Crystal; Space group; System; Functional; Remark; Result
InMoO3; R3c; temperature: 300; Boltzmann equation in r2SCAN+U; without scattering by spins; "r2SCAN+U direction-averaged lattice thermal conductivity κL at room temperature 19.3 W/(m K); κ_lat along the lowest-conductivity axis (T = 300 K, BTE, r²SCAN+U) 19.21 W/(m K); lattice thermal conductivity anisotropy κ_max/κ_min at room temperature (r2SCAN+U, BTE) 1.00"
Ag4NiCo2MnO8; P2/m; temperature: 300; Boltzmann equation in r2SCAN+U; without scattering by spins; "r2SCAN+U direction-averaged lattice thermal conductivity κL at room temperature 32.8 W/(m K); κ_lat along the lowest-conductivity axis (T = 300 K, BTE, r²SCAN+U) 25.95 W/(m K); lattice thermal conductivity anisotropy κ_max/κ_min at room temperature (r2SCAN+U, BTE) 1.54"
vanadium(II) oxide; P63/mmc; temperature: 300; Boltzmann equation in r2SCAN+U; without scattering by spins; "r2SCAN+U direction-averaged lattice thermal conductivity κL at room temperature 57.5 W/(m K); κ_lat along the lowest-conductivity axis (T = 300 K, BTE, r²SCAN+U) 55.81 W/(m K); lattice thermal conductivity anisotropy κ_max/κ_min at room temperature (r2SCAN+U, BTE) 1.09"
Hf3V4O16; I-42d; temperature: 300; Boltzmann equation in r2SCAN+U; -; "r2SCAN+U direction-averaged lattice thermal conductivity κL at room temperature 1.72 W/(m K); κ_lat along the lowest-conductivity axis (T = 300 K, BTE, r²SCAN+U) 1.69 W/(m K); lattice thermal conductivity anisotropy κ_max/κ_min at room temperature (r2SCAN+U, BTE) 1.07; mean phonon Γ/ω (r2SCAN+U, 300 K) 4.0 %; relative contribution of phonon coherences to the lattice thermal conductivity at room temperature (BTE, r2SCAN+U) 41.58 %"
Cs3NiO3; P-1; temperature: 300; Boltzmann equation in r2SCAN+U; without scattering by spins; "r2SCAN+U direction-averaged lattice thermal conductivity κL at room temperature 0.52 W/(m K); κ_lat along the lowest-conductivity axis (T = 300 K, BTE, r²SCAN+U) 0.43 W/(m K); lattice thermal conductivity anisotropy κ_max/κ_min at room temperature (r2SCAN+U, BTE) 1.43"
Cu2Ta3NbO11; Cc; temperature: 300; Boltzmann equation in r2SCAN+U; -; "r2SCAN+U direction-averaged lattice thermal conductivity κL at room temperature 1.42 W/(m K); κ_lat along the lowest-conductivity axis (T = 300 K, BTE, r²SCAN+U) 1.24 W/(m K); lattice thermal conductivity anisotropy κ_max/κ_min at room temperature (r2SCAN+U, BTE) 1.31; mean phonon Γ/ω (r2SCAN+U, 300 K) 4.7 %; relative contribution of phonon coherences to the lattice thermal conductivity at room temperature (BTE, r2SCAN+U) 51.23 %"
PtVO4; I41md; temperature: 300; Boltzmann equation in r2SCAN+U; without scattering by spins; "r2SCAN+U direction-averaged lattice thermal conductivity κL at room temperature 26.5 W/(m K); κ_lat along the lowest-conductivity axis (T = 300 K, BTE, r²SCAN+U) 22.56 W/(m K); lattice thermal conductivity anisotropy κ_max/κ_min at room temperature (r2SCAN+U, BTE) 1.53"
KBaFeWO5F; C2; temperature: 300; Boltzmann equation in r2SCAN+U; without scattering by spins; "r2SCAN+U direction-averaged lattice thermal conductivity κL at room temperature 3.10 W/(m K); κ_lat along the lowest-conductivity axis (T = 300 K, BTE, r²SCAN+U) 2.42 W/(m K); lattice thermal conductivity anisotropy κ_max/κ_min at room temperature (r2SCAN+U, BTE) 1.56"
CuBeO2; P42/mmc; temperature: 300; Boltzmann equation in r2SCAN+U; without scattering by spins; "r2SCAN+U direction-averaged lattice thermal conductivity κL at room temperature 71.1 W/(m K); κ_lat along the lowest-conductivity axis (T = 300 K, BTE, r²SCAN+U) 44.59 W/(m K); lattice thermal conductivity anisotropy κ_max/κ_min at room temperature (r2SCAN+U, BTE) 1.89"
LuCrO3; Pnma; temperature: 300; Boltzmann equation in r2SCAN+U; without scattering by spins; "r2SCAN+U direction-averaged lattice thermal conductivity κL at room temperature 8.47 W/(m K); κ_lat along the lowest-conductivity axis (T = 300 K, BTE, r²SCAN+U) 7.75 W/(m K); lattice thermal conductivity anisotropy κ_max/κ_min at room temperature (r2SCAN+U, BTE) 1.18"
dimolybdenum trioxide; R-3c; temperature: 300; Boltzmann equation in r2SCAN+U; without scattering by spins; "r2SCAN+U direction-averaged lattice thermal conductivity κL at room temperature 29.9 W/(m K); κ_lat along the lowest-conductivity axis (T = 300 K, BTE, r²SCAN+U) 24.39 W/(m K); lattice thermal conductivity anisotropy κ_max/κ_min at room temperature (r2SCAN+U, BTE) 1.68"
CuPd4O5; C2/c; temperature: 300; Boltzmann equation in r2SCAN+U; without scattering by spins; "r2SCAN+U direction-averaged lattice thermal conductivity κL at room temperature 54.1 W/(m K); κ_lat along the lowest-conductivity axis (T = 300 K, BTE, r²SCAN+U) 49.82 W/(m K); lattice thermal conductivity anisotropy κ_max/κ_min at room temperature (r2SCAN+U, BTE) 1.16"
ZrW3O8; P3m1; temperature: 300; Boltzmann equation in r2SCAN+U; -; "r2SCAN+U direction-averaged lattice thermal conductivity κL at room temperature 13.2 W/(m K); κ_lat along the lowest-conductivity axis (T = 300 K, BTE, r²SCAN+U) 9.11 W/(m K); lattice thermal conductivity anisotropy κ_max/κ_min at room temperature (r2SCAN+U, BTE) 1.67; r2SCAN+U BTE mode-averaged phonon linewidth normalized by frequency at room temperature 0.93 %; relative contribution of phonon coherences to the lattice thermal conductivity at room temperature (BTE, r2SCAN+U) 1.69 %"
Na4Cu2O3; Cmcm; temperature: 300; Boltzmann equation in r2SCAN+U; -; "r2SCAN+U direction-averaged lattice thermal conductivity κL at room temperature 3.83 W/(m K); κ_lat along the lowest-conductivity axis (T = 300 K, BTE, r²SCAN+U) 3.63 W/(m K); lattice thermal conductivity anisotropy κ_max/κ_min at room temperature (r2SCAN+U, BTE) 1.15; r2SCAN+U BTE mode-averaged phonon linewidth normalized by frequency at room temperature 3.15 %; relative contribution of phonon coherences to the lattice thermal conductivity at room temperature (BTE, r2SCAN+U) 10.45 %"
Mg2Ni3O8; R-3m; temperature: 300; Boltzmann equation in r2SCAN+U; -; "r2SCAN+U direction-averaged lattice thermal conductivity κL at room temperature 33.6 W/(m K); κ_lat along the lowest-conductivity axis (T = 300 K, BTE, r²SCAN+U) 12.18 W/(m K); lattice thermal conductivity anisotropy κ_max/κ_min at room temperature (r2SCAN+U, BTE) 3.63; r2SCAN+U BTE mode-averaged phonon linewidth normalized by frequency at room temperature 0.54 %; relative contribution of phonon coherences to the lattice thermal conductivity at room temperature (BTE, r2SCAN+U) 0.81 %"
ZnNiO2; P4/mmm; temperature: 300; Boltzmann equation in r2SCAN+U; without scattering by spins; "r2SCAN+U direction-averaged lattice thermal conductivity κL at room temperature 19.8 W/(m K); κ_lat along the lowest-conductivity axis (T = 300 K, BTE, r²SCAN+U) 18.59 W/(m K); lattice thermal conductivity anisotropy κ_max/κ_min at room temperature (r2SCAN+U, BTE) 1.10"